| formula | system | functional | remark | core-level Ti 2p3/2 binding-energy shift (relative to the substrate's own line) [eV] |
|---|---|---|---|---|
| pristine TiN (100) facet | surface Ti atom (bonded to 5 N, and to Cl of the adsorbate; level with the adsorbate-free surface's top heavy atom; one of 4 alike) beside intact adsorbed TiCl4, areal coverage of 0.86 per square nanometer | RPBE ΔSCF on r²SCAN+rVV10 geometries | its lab check passed, but had no case like this | 0.13 |